Simulation summary

| crystal | functional | energy relative to the starting structure [eV] |
|---|---|---|
| Si: silicon with 3 N and 1 Si added, in charge state +1, structure ad54dc | PBEsol | -0.68 |